DFT results

Compound & Symmetry & System & Functional & Result & lab value \\
\hline
Pb2ReTcO6 & Imma & - & r²SCAN & crystallographic density D$_x$ 9.37 g/cm3; signed distance to the hull of all other phases (positive above) 19 meV/atom; E$_{coh}$ 5.13 eV/atom; D(E$_F$) 0.16 per eV per atom & - \\
F$_{2}$MoO$_{4}$Ti & #6 & - & r2SCAN+rVV10 & crystallographic density D$_x$ 4.26 g/cm3; signed distance to the hull of all other phases (positive above) 39 meV/atom; E$_{coh}$ 5.81 eV/atom & - \\
orthorhombic YCu$_2$Si & Pnma, no. 62 & - & r²SCAN & crystallographic density D$_x$ 6.29 g/cm3; signed distance to the hull of all other phases (positive above) 104 meV/atom; E$_{coh}$ 4.59 eV/atom; D(E$_F$) 0.40 per eV per atom & - \\
monoclinic Ti$_2$CrCoAs$_2$ & P2$_1$/m, no. 11 & - & optB88-vdW & crystallographic density D$_x$ 7.06 g/cm3; signed distance to the hull of all other phases (positive above) 99 meV/atom; D(E$_F$) 0.60 per eV per atom & - \\
tetragonal Mg$_7$Ni$_2$Mn$_7$O$_{16}$ & P$\bar{4}$2m, no. 111 & - & r2SCAN+U & crystallographic density D$_x$ 4.80 g/cm3; signed distance to the hull of all other phases (positive above) 30 meV/atom & - \\
orthorhombic MgSiO$_3$ & Fddd, no. 70 & - & r²SCAN & crystallographic density D$_x$ 3.56 g/cm3; signed distance to the hull of all other phases (positive above) 197 meV/atom; E$_{coh}$ 5.85 eV/atom & MgSiO3 (enstatite, Pbca): density = 3.25 g/cm³ (natural gem material, typical value) \\
monoclinic Bi$_2$Si$_2$O$_5$ & C2, no. 5 & ISPIN = 1 & r2SCAN+U+rVV10 & crystallographic density D$_x$ 5.47 g/cm3; D(E$_F$) 0.013 per eV per atom & - \\
rhombohedral MnSc$_2$HfSe$_6$ & R$\bar{3}$, no. 148 & - & r2SCAN+rVV10 & crystallographic density D$_x$ 5.62 g/cm3; signed distance to the hull of all other phases (positive above) 11 meV/atom; E$_{coh}$ 5.11 eV/atom & - \\
tetragonal TaW$_2$N$_5$ & I4mm, no. 107 & - & r²SCAN & crystallographic density D$_x$ 11.24 g/cm3; signed distance to the hull of all other phases (positive above) 237 meV/atom; E$_{coh}$ 6.52 eV/atom; D(E$_F$) 0.23 per eV per atom & - \\
tetragonal Li$_2$FeF$_4$ & P4$_2$/mnm, no. 136 & - & r2SCAN+U & crystallographic density D$_x$ 2.68 g/cm3; signed distance to the hull of all other phases (positive above) 126 meV/atom & - \\
monoclinic GeTaWS$_7$ & P2/m, no. 10 & - & r2SCAN+rVV10 & crystallographic density D$_x$ 5.32 g/cm3; signed distance to the hull of all other phases (positive above) 45 meV/atom; E$_{coh}$ 4.97 eV/atom; D(E$_F$) 0.03 per eV per atom & - \\
orthorhombic InZr$_2$TiN$_5$ & Cmcm, no. 63 & - & r²SCAN & crystallographic density D$_x$ 6.42 g/cm3; signed distance to the hull of all other phases (positive above) 125 meV/atom; E$_{coh}$ 5.99 eV/atom & - \\
trigonal Be$_{15}$Al$_4$O$_{21}$ & P31m, no. 157 & - & HSE06 & crystallographic density D$_x$ 3.05 g/cm3; signed distance to the hull of all other phases (positive above) 127 meV/atom & - \\
tetragonal AlPO$_4$ & I$\bar{4}$, no. 82 & - & SCAN & crystallographic density D$_x$ 2.22 g/cm3 & AlPO4 (trigonal, P3121): density = 2.56 g/cm³ (single crystal, 298 K) \\
monoclinic CuO & C2/c, no. 15 & - & r2SCAN+U & crystallographic density D$_x$ 6.64 g/cm3 & CuO (tenorite, C2/c): density = 6.4 g/cm³ \\
tetragonal LiGa$_2$AsS$_2$ & I$\bar{4}$m2, no. 119 & - & r²SCAN & crystallographic density D$_x$ 3.78 g/cm3; signed distance to the hull of all other phases (positive above) 42 meV/atom; E$_{coh}$ 3.58 eV/atom & - \\
β-Sn & I4$_1$/amd, no. 141 & ISPIN = 1 & r2SCAN+rVV10 & crystallographic density D$_x$ 7.27 g/cm3; E$_{coh}$ 3.39 eV/atom; D(E$_F$) 0.429 per eV per atom & Sn (I41/amd): cohesive energy = 302.1 kJ/mol, or 3.131 eV per atom (atomization enthalpy at 298 K); Sn (white (β), I41/amd): density = 7.28 g/cm³ (298 K) \\
orthorhombic CoAlB$_3$O$_7$(OH) & Cmce, no. 64 & - & r²SCAN & crystallographic density D$_x$ 4.17 g/cm3; signed distance to the hull of all other phases (positive above) 27 meV/atom; E$_{coh}$ 6.01 eV/atom & - \\
Sb2B4O8(C2O4) & P21/c & - & r2SCAN+rVV10 & crystallographic density D$_x$ 3.14 g/cm3; signed distance to the hull of all other phases (positive above) 84 meV/atom; E$_{coh}$ 5.92 eV/atom & - \\
hexagonal MnIrSi & P$\bar{6}$2m, no. 189 & - & r²SCAN & crystallographic density D$_x$ 10.85 g/cm3; E$_{coh}$ 5.69 eV/atom; D(E$_F$) 0.254 per eV per atom & - \\
triclinic Fe$_2$HfSe$_4$ & P$\bar{1}$, no. 2 & - & r2SCAN+rVV10 & crystallographic density D$_x$ 6.25 g/cm3; signed distance to the hull of all other phases (positive above) 24 meV/atom; E$_{coh}$ 4.76 eV/atom & - \\
orthorhombic MoNi$_4$P & Pnma, no. 62 & - & r²SCAN & crystallographic density D$_x$ 8.86 g/cm3; D(E$_F$) 0.973 per eV per atom & - \\
rhombohedral BaCaPb$_2$Sn$_2$ & R$\bar{3}$m, no. 166 & - & r²SCAN & crystallographic density D$_x$ 6.48 g/cm3; E$_{coh}$ 3.27 eV/atom; D(E$_F$) 0.053 per eV per atom & - \\
cubic NiAlSb & F$\bar{4}$3m, no. 216 & - & r2SCAN+rVV10 & crystallographic density D$_x$ 6.72 g/cm3; signed distance to the hull of all other phases (positive above) 86 meV/atom; E$_{coh}$ 4.18 eV/atom; D(E$_F$) 0.25 per eV per atom & - \\